Computed values

| Formula | Case | Theory | Remark | Ground-state charge state in the p-type limit (E$_F$ at the Si VBM) [e] | Equilibrium charge state at E$_F$ = E$_C$ in Si [e] |
|---|---|---|---|---|---|
| Fe_i near the SiO$_2$/Si(001) interface in model 2 | bonded to 4 O (charge +2) or 6 Si (charge -2), 1.5 Å into Si from interface 1 | HISS | one site in one model; shallow levels aren't counted; includes a wider rearrangement of the stack; the defect moves or rebonds away from this site; a charge may be bound only by the small cell; its depth differs with its charge | 2 | 1 |